First-principles data

| formula | symmetry | theory | result |
|---|---|---|---|
| CrW2Se2S4 | R3m | r2SCAN+rVV10 shifted to the HSE06 gap | static refractive index n(0) 3.89; high-frequency dielectric constant 15.1; index of refraction at 589 nm 4.03; birefringence Δn at long wavelengths 1.328; birefringence Δn at 589 nm 1.116; photon energy hν at the 1 per micron onset of direct absorption 0.78 eV |
| Fe₄Hf₂ScGe₄ | Immm | DFT-r2SCAN | product of resistivity and electron mean free path along the least favourable axis 34.6 ×10⁻¹⁶ Ω m² |
| Zn₂PdSr₂ | Amm2 | DFT-r2SCAN | V/N 25.9 Å3/atom |
| Sc4Bi2AsSe | P2/m | DFT-r2SCAN | DOS at E_F 0.35 per eV per atom |
| ZnBaCsBr₅ | C2/c | r2SCAN+rVV10 | V/N 40.5 Å3/atom |
| Cs₄HF₃ | Pm3̄m | r2SCAN+rVV10 | energy above the ground-state hull 7 meV per atom; cohesive energy of the solid 3.27 eV per atom; D_calc 4.54 g/cm3 |
| Cu₃SrS₃ | R3̄ | DFT-r2SCAN | magnitude of the Cu quadrupole coupling constant 6.85 MHz; max. NQR freq. (Cu) 3.48 MHz; S-site V_zz -2.17 ×10²¹ V/m²; (V_xx − V_yy)/V_zz at the S site 0.39; magnitude of the S quadrupole coupling constant 3.64 MHz; max. NQR freq. (S) 1.86 MHz |
| BiGaCoLa₂ | P4/mmm | r2SCAN+rVV10 | theoretical band gap including spin-orbit coupling 0.00 eV |
| NpCa₂Cs₂S₆ | C2/m | r2SCAN+rVV10 | average volume of cesium atoms by Bader partitioning 37.3 Å³; average volume of calcium atoms by Bader partitioning 13.5 Å³; average volume of neptunium atoms by Bader partitioning 17.2 Å³; average volume of sulfur atoms by Bader partitioning 33.7 Å³ |
| Mo₁₄NbZr | Cmmm | DFT-r2SCAN | Drude plasma energy ħΩ_p 7.10 eV; r.m.s. Fermi speed 7.93 ×10⁵ m/s; ρ_0 × λ 8.25 ×10⁻¹⁶ Ω m²; smallest intraband plasma frequency 6.55 eV; maximum plasma energy ħω_p 7.41 eV; ρ_0λ along the best axis 7.57 ×10⁻¹⁶ Ω m² |
| InLuFr₂I₆ | Fm3̄m | r2SCAN+rVV10 | splitting of the top two valence bands 1.16 eV |
| TlGeVTe₃ | P2₁/m | r2SCAN+rVV10 | shortest Ge–Te distance 2.65 Å; shortest V–Te distance 2.65 Å; shortest Tl–Ge distance 3.21 Å |
| ZrHfSi₂ | Pmc2₁ | DFT-r2SCAN | product of resistivity and electron mean free path along the least favourable axis 35.5 ×10⁻¹⁶ Ω m² |
| CuLi₂O₂ | C2/m | r2SCAN shifted to the HSE06 gap | static refractive index n(0) 1.91; high-frequency dielectric constant 3.63; index of refraction at 589 nm 1.97; birefringence Δn at long wavelengths 0.321; birefringence Δn at 589 nm 0.398; Abbe number 19 |
| Zn₂PtY₈ | C2/m | DFT-r2SCAN | Zn-site V_zz -4.32 ×10²¹ V/m²; (V_xx − V_yy)/V_zz at the Zn site 0.35; magnitude of the Zn quadrupole coupling constant 12.7 MHz; max. NQR freq. (Zn) 3.74 MHz |
| Nb₂BaAs₂ | I4/mmm | DFT-r2SCAN | bare conduction-electron plasma energy E_p 3.60 eV; minimum Drude plasma frequency over polarization directions 1.93 eV; lowest plasmon excitation energy 12.40 eV; solar energy absorption of an opaque layer 56 %; T_lum (film thickness 10 nm) 33 %; width of the energy range where the principal components of Re ε differ in sign 0.29 eV |
| Ru₄MgY₅ | P4/mmm | DFT-r2SCAN | average volume of yttrium atoms by Bader partitioning 15.8 Å³; average volume of magnesium atoms by Bader partitioning 28.1 Å³; average volume of ruthenium atoms by Bader partitioning 26.6 Å³ |
| InSrBa | C2/m | DFT-r2SCAN | enthalpy of formation -0.38 eV per atom |
| La2RuPd | Amm2 | DFT-r2SCAN | Bader partial charge averaged over La sites 1.19 e; Bader partial charge averaged over Ru sites -1.17 e; Bader partial charge averaged over Pd sites -1.22 e |
| YHoCs₂Se₄ | P2/m | r2SCAN+rVV10 | enthalpy of formation -2.04 eV per atom |
| ZnCd₂Hg₂Te₅ | I4̄m2 | r2SCAN+rVV10 shifted to the HSE06 gap | n(E ⊥ c) at 589 nm 3.26; c-axis refractive index at 589 nm 3.35 |
| HgCaO₂ | R3̄m | DFT-r2SCAN | ratio of bulk to shear moduli (K/G) 4.53; longitudinal sound velocity 3.89 km s⁻¹; shear wave velocity 1.61 km s⁻¹; Debye velocity 1.82 km s⁻¹; θ_Debye 210 K; minimum lattice thermal conductivity 0.59 W/m-K |
| AlNiFeTa | F4̄3m | DFT-r2SCAN | wavelength of the reflectance dip 530 nm; R at the reflectance dip 45 % |
| Nb7Pt | R-3m | DFT-r2SCAN | Bader partial charge averaged over Nb sites 0.24 e; Bader partial charge averaged over Pt sites -1.71 e |